{"compound": "tetragonal TiAl3(112)/cubic K2Se(110) interface", "method": "r2SCAN+rVV10", "remark": "this method failed a lab check: work of separation", "work of separation [J/m²]": 0.685}
{"compound": "chalcopyrite AgAlTe2(101)/rhombohedral Bi2Te3(0001) interface", "method": "r2SCAN+rVV10", "work of separation [J/m²]": 0.210, "shortest distance across [Å]": 2.95, "interface dipole [eV]": 0.202}
{"compound": "tetragonal Sn(101)/B2 YAg(111) interface, coincidence cell 4", "method": "r2SCAN+rVV10", "work of separation [J/m²]": 2.21, "shortest distance across [Å]": 2.88, "contact potential [eV]": 1.41}
{"compound": "orthorhombic CaHfO3", "space_group": "Pnma", "method": "r2SCAN+rVV10", "work of adhesion to Ag(111) by r2SCAN+rVV10 [J/m²]": 0.84}
{"compound": "fcc Pt(111)/tetragonal CaO2(001) interface", "method": "r2SCAN+rVV10", "remark": "this method failed a lab check: work of separation", "work of separation [J/m²]": 0.724}
{"compound": "monolayer BiOI on Nb(110)", "method": "r2SCAN+rVV10", "remark": "the sheet didn't stay whole", "unrelaxed work of separation [J/m²]": 0.975, "spacing [Å]": 2.55, "work function of the contact [eV]": 4.61, "change of vacuum level on adding the sheet [eV]": -0.456}
{"compound": "Cc Ga2Se3(010) on Fdd2 Au2O3(010)", "method": "r2SCAN+rVV10 with HSE06 band edges", "valence offset (film less substrate) [eV]": 0.776, "conduction offset (film less substrate) [eV]": 0.331}
{"compound": "P63mc PbI2(0001) [4H polytype] on P-3m1 PtS2(0001)", "method": "r2SCAN+rVV10", "work of separation [J/m²]": 0.198, "shortest distance across [Å]": 3.59, "interface dipole [eV]": -0.0977}